{"compound": "interstitial C at the asymmetric 53° grain boundary (12 -10 -2 3)/(-4 -6 10 13) in hcp Ru", "system": "site ranked 10 of 123 from the most stable by a learned potential, 0.77 solute atoms per nm²", "method": "r2SCAN", "remark": "it moved off that site as it relaxed", "minimum C–Ru separation [angstrom]": 2.05, "QTAIM (Bader) atomic charge of the C solute [e]": -0.85, "Voronoi polyhedron volume of the C impurity [Å³]": 10.0}
{"compound": "interstitial C at the asymmetric 52.2° grain boundary (3 -4 0)/(2 -11 10) (Σ75) in CsCl-type RuAl", "system": "site ranked 65 of 125 from the most stable by a learned potential, 0.75 solute atoms per nm²", "method": "r2SCAN", "minimum C–Ru separation [angstrom]": 1.97, "QTAIM (Bader) atomic charge of the C solute [e]": -1.86, "Voronoi polyhedron volume of the C impurity [Å³]": 8.1}